1. a-InGaZnO4 (low density, 5.24 g/cc), O atom (of a hydroxyl; neighbours Zn at 1.95 Å (which has 4 O), Zn at 2.07 Å (4 O), In at 2.35 Å (6 O); H at 0.969 Å; 0.97 Å from the defect) at interstitial H (charge +1; as a hydroxyl; nearest metals Zn at 2.4 Å, Zn at 2.5 Å, In at 2.7 Å, Ga at 3.5 Å and In at 3.6 Å), spectrum broadened by 1 eV, photon energies calibrated using the experimental ZnO peak: LAK with a full core hole on r2SCAN geometries (remark: such values missed their lab check; a learned potential made the glass) O K-edge onset energy (σ = 0.25 Mb) 533.15 eV, O K-edge XAS intensity-weighted average energy (IWAE, 528–548 eV) 538.99 eV, O K-edge XAS peak position (1st of 2 peaks) 535.6 eV, O K-edge NEXAFS peak energy (2nd peak out of 2) 537.2 eV